DFT results

crystal; space group; theory; remark; energy of mixing from Ba2Se3 and Ba2S3 in the P-1 structure [meV/atom]
triclinic Ba2Se2S; P-1, #2; DFT-PBEsol; doubtful: the cell and its end members may not have kept one structure; 30.69